Simulation summary

According to HSE06, a Co interstitial defect (Coᵢ) in gallium nitride (charge +1, spin 1, about C3v symmetry, nucleus: N with 4 Ga at 1.96 to 2.00 Å, 2.41 Å from the atom with the most spin, mean of 3 alike) has a ¹⁴N HFC principal value Aii (lowest in magnitude) of 7.92 MHz, an intermediate-magnitude principal value of the ¹⁴N hyperfine tensor of 7.96 MHz, a principal ¹⁴N hyperfine coupling constant of largest magnitude of 11.4 MHz and a core contribution to A_iso(¹⁴N) of -0.66 MHz.

According to HSE06, a complex of Si-site B and N-site C (BSi–CN) in beta-silicon nitride (charge -1, spin 1/2, on the N site with 3 Si at a mean 1.73 Å, about Cs symmetry, nucleus: N with 3 Si at 1.73 to 1.75 Å, 2.95 Å from the atom with the most spin, mean of 2 alike) has a ¹⁴N HFC principal value Aii (lowest in magnitude) of 2.29 MHz, an intermediate-magnitude principal value of the ¹⁴N hyperfine tensor of 2.34 MHz, a principal ¹⁴N hyperfine coupling constant of largest magnitude of 4.54 MHz and a core contribution to A_iso(¹⁴N) of -0.51 MHz.